First-principles data

ωB97X-D3(BJ) predicts that gaseous Rh(N2)⁺ (triplet, cation of: (dinitrogen)rhodium) has a net Hirshfeld charge on the Rh atom of 0.82 e, a Hirshfeld charge on the dinitrogen ligand of 0.18 e, a spin population (Hirshfeld) of the rhodium atom of 1.97 and a Hirshfeld spin population on the dinitrogen ligand of 0.03.